## Ba₂Pt₅Ga₄ (Fmmm), Ga-site Si (Si(Ga)), 1 of 12 replaced
GAM results
remark: doubtful: it includes the strain energy of another functional's geometry
ΔE_sub: -0.1 eV

## TiNi₂Si₃ (I4/mmm), Ni-site Pd (Pd(Ni)) (5-fold site), 1 of 16 replaced
DFT-r2SCAN results
ΔE_sub: 1.0 eV

## Mg₄NiZn (Fmmm), Zn-site Au (Au(Zn)), 1 of 4 replaced
PET-OMAD-S (machine-learned potential) results
ΔE_sub: -1.2 eV

## Zn7S4Se3 (R3), Br substituting for Se, 1 in 6
r²SCAN+D3(BJ) results
ΔE_sub: 2.0 eV

## Cu3Au-type TiIr₃, Ti-site Hf (Hf(Ti)), 1 of 8 replaced
DFT-HSE06 results
ΔE_sub: -0.1 eV

## HfPt4In (P21/m), Ir substituting for Pt (next to 3 Hf, 1 In and 8 Pt), 1 in 16
optPBE-vdW results
remark: doubtful: it includes the strain energy of another functional's geometry
ΔE_sub: 0.7 eV

## Heusler TiPd2Sn (Fm-3m), Co substituting for Pd, 1 in 16
DFT-PBEsol results
ΔE_sub: 0.6 eV

## Ga5P4Sb (Cm), Pb substituting for Ga (site 3 of 5), 1 in 15
PET-MAD-S 1.6+D3(BJ) (machine-learned potential) results
ΔE_sub: 1.8 eV

## Sc2Hf3NbN6 (C2/m), S substituting for N (site 1 of 2), 1 in 18
DFT-r2SCAN results
remark: doubtful
ΔE_sub: 2.5 eV

## silver aluminum oxide (P6₃/mmc), O-site P (P(O)), 1 of 16 replaced
DFT-PBEsol results
ΔE_sub: 6.1 eV

## InAl5P4Sb2 (P1), Si substituting for P (site 2 of 4), 1 in 12
TM results
remark: doubtful: it includes the strain energy of another functional's geometry
ΔE_sub: 1.5 eV

## YCuO₃ (Pbcm), O-site N (N(O)) (next to 2 Cu), 1 of 24 replaced
r²SCAN+D3(BJ)-ATM results
ΔE_sub: 4.2 eV

## MnCoSn₄ (C2/m), Co-site Rh (Rh(Co)), 1 of 4 replaced
vdW-DF2 results
remark: doubtful: it includes the strain energy of another functional's geometry
ΔE_sub: -1.3 eV

## TiCu2Al (Fm-3m), Sb substituting for Cu, 1 in 16
PET-OMAD-S (machine-learned potential) results
ΔE_sub: 2.0 eV

## IrCuAl₂ (Cmme), Al-site Sn (Sn(Al)) (12-fold site), 1 of 24 replaced
DFT-HSE06 results
ΔE_sub: 2.7 eV

## Ir3PtGa4 (P4/mmm), Ge substituting for Ga (14-fold site), 1 in 16
DFT-r2SCAN results
ΔE_sub: 0.9 eV